According to r2SCAN, HfScCS (P-3m1, no. 164) has an imaginary part of the interband dielectric function at 3 eV of 9.4 and an imaginary part of the interband dielectric function at 5 eV of 7.9.
According to r2SCAN+rVV10 shifted to the HSE06 gap, BiTb3Rb4S8 (R-3m, no. 166) has an index of refraction at 589 nm for light polarized perpendicular to the c-axis of 2.44 and a refractive index for 589 nm light polarised parallel to the c-axis of 2.27.
At the r2SCAN+rVV10 level, ScPSe2S2 (P-1, no. 2) shows a 3d-projected electron count per Sc site in the occupied bands of 1.6, an occupied Sc 3d band centre relative to the VBM of -2.26 eV, a 3p-projected electron count per P site in the occupied bands of 2.9, a 4p-projected electron count per Se site in the occupied bands of 4.5, an occupied Se 4p band centre relative to the VBM of -2.30 eV and a 3p-projected electron count per S site in the occupied bands of 4.6.
At the r2SCAN level, TiZrHf2N (P4/mmm, no. 123) shows a mean atomic volume of 17.3 Å³/atom.
At the r2SCAN+U level, Ni3Mg5O8 (R-3m, no. 166) shows an elastic modulus c11 of 355 GPa, an elastic modulus c12 of 101 GPa, an elastic modulus c13 of 96.2 GPa, an elastic modulus c33 of 352 GPa, an elastic modulus c44 of 122 GPa and an elastic modulus c14 of 6.4 GPa.
According to r2SCAN, Au2MgBa (Pnma, no. 62) has a Ba 5d projected DOS at the Fermi level (states/eV per Ba atom) of 0.74 and an Au 5d projected DOS at the Fermi level (states/eV per Au atom) of 0.047.
At the r2SCAN+U level, RbPu(SO4)2 (P2/c) shows an average Bader volume of Rb of 26.8 Å3, an average Bader volume of Pu of 17.9 Å3, an average Bader volume of S of 3.6 Å3 and an average Bader volume of O of 16.6 Å3.
According to r2SCAN, Zn4Pt2Ca3 (C2/m, no. 12) has a color coordinate L* of 81, a CIELAB a* of -1, a b* coordinate in CIELAB colour space of 6 and a C* of 6.
According to r2SCAN+rVV10, Bi2AlY6 (P-62m, no. 189) has a principal EFG component Vzz at the Al site of -2.69 ×10²¹ V/m², a ηQ(Al) of 0.00, a magnitude of CQ(Al) of 9.54 MHz, a highest nuclear quadrupole resonance frequency of aluminum of 2.86 MHz, a principal EFG component Vzz at the Bi site of 4.03 ×10²¹ V/m² and a ηQ(Bi) of 0.00.
At the r2SCAN level, HfNiBaS3 (Cmcm, no. 63) shows a modulus of rigidity (G) of 44.3 GPa, a Young modulus of 112 GPa, a Poisson's ratio of 0.27, a theoretical density of 6.39 g cm⁻³, a B of 79.7 GPa and an elastic anisotropy (universal index) of 0.51.
At the r2SCAN+rVV10 level, Fr6I2Cl3 (C2/m, no. 12) shows a nearest-neighbour Fr–Cl distance of 3.54 Å and a nearest-neighbour Fr–I distance of 3.86 Å.
According to r2SCAN+U+rVV10, MnZnCsCl5 (C2/c, no. 15) has a ΔHf of -1.70 eV atom⁻¹.
At the r2SCAN+rVV10 level, Tl3Tm2BiSe6 (C2/m) shows a splitting of the top two valence bands of 1.07 eV.
According to r2SCAN, the 119Sn Mössbauer spectrum of SnSrNa2S4 (R3c, no. 161) has a Sn isomer shift relative to CaSnO3 or SnO2 of 1.24 mm/s, a QS(Sn) of 0.44 mm/s, a principal EFG component Vzz at the Sn site of 4.58 ×10²¹ V/m² and a ηQ(Sn) of 0.98.
According to r2SCAN, RhPd7Pt4 (P-3m1) has a mean Rh spin moment together with the spin it induces in its surroundings of 1.1 Bohr magnetons.
At the r2SCAN level, SnFeOS (P4/nmm, no. 129) shows a principal EFG component Vzz at the Fe site of 4.97 ×10²¹ V/m², a ηQ(Fe) of 0.18, a principal EFG component Vzz at the Sn site of -12.3 ×10²¹ V/m², a ηQ(Sn) of 0.01, a principal EFG component Vzz at the O site of -3.70 ×10²¹ V/m² and a ηQ(O) of 0.07.
At the r2SCAN+rVV10 shifted to the HSE06 gap level, C9H7Mo2N7O6 (P-1, no. 2) shows a refractive index at 589 nm in a direction 18° from the b axis of 1.77, a 589 nm refractive index along an indicatrix axis inclined at 34° to a of 2.02 and a refractive index n for 589 nm light polarised at 23° to the c axis of 2.25.
According to r2SCAN+rVV10, TiPd3Se4 (P-43m, no. 215) has an average Bader volume of Pd of 21.4 Å3, an average Bader volume of Ti of 10.0 Å3 and an average Bader volume of Se of 28.9 Å3.
At the r2SCAN level, half-Heusler BiPdSc (F-43m, no. 216) shows an electron band mass of 0.72 m_0.
At the r2SCAN level, Bi2AlPd8 (C2/m, no. 12) shows an interband ε2 averaged over 800–2500 nm of 47.
According to r2SCAN + SOC, Pt9CrZr2 (P4/mmm, no. 123) has a Zr orbital magnetic moment (spin quantization axis along c) of -0.008 Bohr magnetons, a Cr orbital magnetic moment (spin quantization axis along c) of 0.053 Bohr magnetons, a Zr orbital moment for magnetization along [110] of -0.009 Bohr magnetons and a Cr orbital moment for magnetization along [110] of 0.065 Bohr magnetons.
According to r2SCAN+rVV10, C17H19NO2 (P21, no. 4) has a 2p-projected electron count per N site in the occupied bands of 3.6 and an occupied N 2p band centre relative to the VBM of -6.06 eV.
At the r2SCAN+rVV10 level, Cd5SrCl12 (C2/m, no. 12) shows a CB effective mass mn* within the layers of 0.39 m_0, a conduction-band density-of-states effective mass of 0.42 m_0, a CB effective density of states at 300 K of 6.8e+18 per cm³, an energy of the next conduction band above the lowest one of 0.94 eV, a valence-band hole effective mass of 7.1 m_0 and an intralayer hole effective mass of 9.3 m_0.
According to r2SCAN, AuKAt4O12 (C2, no. 5) has an average QTAIM charge of K of 0.88 e, an average QTAIM charge of Au of 1.26 e, an average QTAIM charge of At of 2.75 e and an average QTAIM charge of O of -1.10 e.
According to r2SCAN, USiSe (I4/mmm, no. 139) has a ΔHf of -1.00 eV atom⁻¹.
At the r2SCAN level, RhNiY3 (P21/m, no. 11) shows a ρλ along the worst axis of 30.0 ×10⁻¹⁶ Ω m².
According to r2SCAN+rVV10, CuAuBi (P-3m1) has a ρλ along the worst axis of 15.8 ×10⁻¹⁶ Ω m².
At the r2SCAN+rVV10 level, C24H24MnN6O4 (P-1) shows a conduction-band density-of-states effective mass of 5.2 m_0, a CB effective density of states at 300 K of 3e+20 per cm³, a separation between the lowest conduction band and the next one of the same spin of 0.05 eV, a m*_DOS,h of 16 m_0, an effective density of states at the valence band edge at 300 K of 1.6e+21 per cm³ and a VB1–VB2 splitting in the spin channel of the VBM of 0.12 eV.
At the r2SCAN+U shifted to the HSE06 gap level, CoGdKO3 (Cmcm, no. 63) shows a refractive index along the a axis at 589 nm of 2.01, an index of refraction for b-polarized light (589 nm) of 1.80 and a refractive index for 589 nm light polarised parallel to the c-axis of 1.97.
According to r2SCAN, RhTaTi3 (C2/m, no. 12) has a spectral width of the indefinite-permittivity range of 0.00 eV and an interband ε2 averaged over 800–2500 nm of 49.
According to r2SCAN, Ta2MoAu (P4/mmm) has an abs. cross section per particle volume (small sphere in water, 400–700 nm) of 9.8 μm²/μm³ and an abs. cross section per particle volume (small sphere in water, 700–1350 nm) of 5.5 μm²/μm³.
According to r2SCAN, AlHf4P (I422, no. 97) has a reflectance at 450 nm of 47 %, a reflectance at 550 nm of 49 %, a reflectance at 633 nm of 49 % and a reflectance at 650 nm of 49 %.